The recoil ejection of N from the surface of pristine (10-10) facet of GaN (kick along the outward normal to the N atom, which has 3 N-Ga bonds to the surface and is outermost, 0.99 nm² cell at 0 K) was studied in r2SCAN molecular dynamics (remark: not checked against measurements; a weaker kick sends it skimming sideways, and might free it in the end), where its threshold recoil energy equals 7.96 eV and its ratio of threshold recoil energy to frozen-atom removal energy equals 1.16.
Within r2SCAN molecular dynamics, the recoil ejection of MoH from the surface of H/Mo(110) at a coverage of 10.7 atoms/nm² (kick along the outward normal to the group MoH as a whole with ligands that it shared with its neighbours, which has 10 Mo-Mo, 2 Mo-H and 2 H-Mo bonds to the surface and whose Mo lies 1.06 Å below the highest atom, 0.84 nm² cell at 0 K) (remark: this method missed its lab check on differences between elements' cohesive energies; it passes close to another atom) is found to have a threshold recoil energy (at which the Mo leaves as Mo) of 8.49 eV.